{"compound": "non-crystalline InGaZnO4", "system": "O atom (bonded to 1 In, 1 Ga and 2 Zn; 2.92 Å from the defect) at interstitial H (charge +1; as a hydroxyl; nearest metals Ga at 2.3 Å, Zn at 2.5 Å, Zn at 2.5 Å, In at 2.6 Å and Zn at 2.7 Å)", "method": "LAK on r²SCAN geometries", "remark": "such values missed their lab check; a learned potential made the glass", "¹⁷O quadrupolar coupling constant C_Q [MHz]": 2.54}